## cadmoselite (cadmium selenide), substitutional C impurity at the Se site
r2SCAN+rVV10 results
distance from the C atom to its nearest neighbour, Se (charge +3): 1.76 Å
displacement of the C atom from the lattice site (charge +3): 0.44 Å
distance from the C atom to its nearest neighbour, Cd (charge 0): 2.25 Å
displacement of the C atom from the lattice site (charge 0): 0.05 Å
distance from the C atom to its nearest neighbour, Cd (charge -1): 2.19 Å
displacement of the C atom from the lattice site (charge -1): 0.05 Å